Calculations on a Si_Al center (next to 3 As and 1 P) in In3Al3PAs5 [#6] (site fraction 1/6) with DFT (PBEsol) yield a substitutional energy of 1.59 eV. Calculations on Se substituting for Zn in ilmenite-type ZnSiO3 [R-3] (1 in 8) with SCAN+rVV10 (remark: doubtful: it includes the strain energy of another functional's geometry) yield a substitutional energy of 5.97 eV. Calculations on a Sb_Sn center in Sn2GeSiO8 [#5] (site fraction 1/4) with r2SCAN meta-GGA (remark: doubtful: it includes the strain energy of another functional's geometry) yield a substitutional energy of 1.51 eV. Calculations on Sn substituting for Pb (site 2 of 2) in Pb4CdTe5 [C2/m] (1 in 12) with HSE06 hybrid DFT (remark: doubtful: it includes the strain energy of another functional's geometry) yield a substitutional energy of 0.41 eV. With r2SCAN+rVV10, we obtain for Ge substituting for Sn in Sr2SnO4 [P42/ncm] (1 in 4) (remark: doubtful) a substitutional energy of -0.11 eV. Calculations on a Ti_Y center (site 2 of 3) in Y3Sc2InN6 [#8] (site fraction 1/6) with DFT-LDA (remark: doubtful: it includes the strain energy of another functional's geometry) yield a substitutional energy of 0.34 eV. Calculations on In substituting for Au in Sr5Au2Ag [Fmmm] (1 in 8) with r2SCAN meta-GGA yield a substitutional energy of 0.97 eV. With HSE06 hybrid DFT, we obtain for a Se_P center in HfZrAsP [#187] (site fraction 1/8) a substitutional energy of 0.84 eV. Calculations on a P_Te center in IST (In3SbTe2) [#12] (site fraction 1/10) with DFT (PBEsol) yield a substitutional energy of 0.68 eV. Calculations on a Hf_Zr center (site 1 of 3) in Zr5NbC5 [#12] (site fraction 1/15) with HSE06 hybrid DFT yield a substitutional energy of -0.01 eV. Calculations on a Pb_In center (site 2 of 2) in In3GaAs2Sb2 [#25] (site fraction 1/12) with r2SCAN meta-GGA yield a substitutional energy of 1.17 eV. Calculations on rhenium substituting for selenium (site 1 of 3) in HfSe3 [P2_1/m] (1 out of 24) with HSE06+D3(BJ) (remark: doubtful: it includes the strain energy of another functional's geometry) yield a substitutional energy of 2.70 eV.